| Crystal | Case | Method | Remark | Result |
|---|---|---|---|---|
| CH3O* on Mo(321) | - | r2SCAN+rVV10//rev-vdW-DF2 | the same calculation in rev-vdW-DF2 missed its lab check | formation energy relative to CH4(g), H2O(g) and H2(g) -0.89 eV |
| RuO(tmm) adsorbed on Ru(10-15) | tmm: trimethylenemethane | optB88-vdW//rev-vdW-DF2 | the same calculation in rev-vdW-DF2 missed its lab check | formation energy w.r.t. Ru(s) + CH4(g) + H2O(g) + H2(g) 1.63 eV |
| O at an interstitial site in amorphous InGaZnO4 formed by cooling at 270 K/ps | at a site where it rests at charge 0 as a peroxide ion, with O bonded to Zn at 1.91 Å, Ga at 2.05 Å, and O bonded to Ga at 1.98 Å, Zn at 1.99 Å, Fermi level at the conduction band minimum, against ½O2 | DD-PBE0 | a learned potential made the glass; not checked against measurements, and a related check on crystals missed; one site in one model | defect formation energy, q = 0 0.91 eV; defect formation energy, q = -2 -2.16 eV |